According to r²SCAN+D3(BJ), a substitutional In impurity at the Sb site in tetradymite-type Sb2SeTe2 [R-3m, rhombohedral] (1-in-14 replacement) has a substitution energy of -0.8 eV. At the r2SCAN level, a substitutional P impurity at the Hg site in Cu2HgSnTe4 [I-42m, tetragonal] (1-in-4 replacement) shows a substitution energy of 2.2 eV. According to PBEsol, a substitutional Sn impurity at the Rh site in PuRh3 [Pm-3m, cubic] (1-in-24 replacement) (remark: doubtful: the cells may be in different spin or electronic states, so their differences needn't come from the stated change) has a substitution energy of -8.7 eV. According to SevenNet-0 (machine-learned potential), Ni substituting for Cu in Hf2CuAs4 [P-4m2] (1 in 4) has a substitution energy of -0.6 eV. According to HSE06, a substitutional Ni impurity at the Pt site in VWRhPt [Pmmm, orthorhombic] (1-in-8 replacement) has a substitution energy of 1.2 eV. According to HSE06, In substituting for Ge in Hf3Zr2Ge3 [P63/mcm] (1 in 12) has a substitution energy of 1.7 eV. At the SOGGA level, a substitutional P impurity at the Se site (site 2 of 3) in HgZn5Se3Te3 [P3m1, trigonal] (1-in-12 replacement) shows a substitution energy of 1.7 eV. According to SOGGA, a substitutional Nb impurity at the vanadium site in VMo4 [R-3m, rhombohedral] (1-in-7 replacement) (remark: doubtful: it includes the strain energy of another functional's geometry) has a substitution energy of 0.2 eV. At the r²SCAN+SOC level, a substitutional In impurity at the Al site (site 2 of 2) in D022 TaAl3 [I4/mmm, tetragonal] (1-in-27 replacement) shows a substitution energy of 1.1 eV. According to PBEsol, a Pt substitutional in A7 Sb (1-in-32 replacement) has a substitution energy of -0.1 eV. At the PET-OMAD-S (machine-learned potential) level, Hf substituting for Zr (5-fold site) in Zr4N3 [P-1] (1 in 16) shows a substitution energy of 0.1 eV. At the r²SCAN+rVV10 level, a substitutional Co impurity at the Sn site (6-fold site) in Sn3O4 [P21/c, monoclinic] (1-in-12 replacement) shows a substitution energy of 3.3 eV. According to PBEsol, a substitutional P impurity at the N site (site 4 of 6) in ScGa2Al3N6 [P3m1, trigonal] (1-in-18 replacement) has a substitution energy of 2.8 eV. At the PBEsol level, Nb substituting for Zr in ZrPdNiSn [F-43m] (1 in 8) (remark: doubtful) shows a substitution energy of 1.4 eV. According to LDA, a substitutional Se impurity at the Zn site in chalcopyrite-type ZnGeP2 (1-in-8 replacement) (remark: doubtful: it includes the strain energy of another functional's geometry) has a substitution energy of 2.7 eV. At the PBEsol level, a substitutional Cd impurity at the In site (site 3 of 5) in Au4In5Sn3 [Cm, monoclinic] (1-in-15 replacement) shows a substitution energy of 0.0 eV. At the SevenNet-0 (machine-learned potential) level, a substitutional Al impurity at the Ge site (next to 3 Ge and 1 Sn) in Sn5Ge3Si4 [P3m1, trigonal] (1-in-9 replacement) shows a substitution energy of 0.1 eV. According to MACE-MPA-0 (machine-learned potential), Zn substituting for Ga (site 1 of 5) in Ba2CuGa7 [C222] (1 in 21) has a substitution energy of 0.3 eV. At the AM05 level, a substitutional Sc impurity at the Zr site (14-fold site) in Zr3GeN [Cmcm, orthorhombic] (1-in-18 replacement) (remark: doubtful: it includes the strain energy of another functional's geometry) shows a substitution energy of 0.2 eV. According to PET-OMat-S (machine-learned potential), Ni substituting for Ge in LaZn2GaGe [Cmme] (1 in 6) has a substitution energy of 0.2 eV. According to HSE06, a substitutional Nb impurity at the Zr site (15-fold site) in Zr3IrN [Cmcm, orthorhombic] (1-in-18 replacement) has a substitution energy of 0.9 eV. At the PBEsol level, a substitutional Ca impurity at the Ag site in delafossite AgInO2 (1-in-7 replacement) shows a substitution energy of -3.5 eV. According to PBEsol, a substitutional Si impurity at the C site (site 1 of 2) in Hf8C4N [R-3m, rhombohedral] (1-in-8 replacement) has a substitution energy of 2.6 eV. At the r²SCAN+rVV10 level, a substitutional O impurity at the S site in TiS [P-6m2, hexagonal] (1-in-18 replacement) shows a substitution energy of -0.6 eV.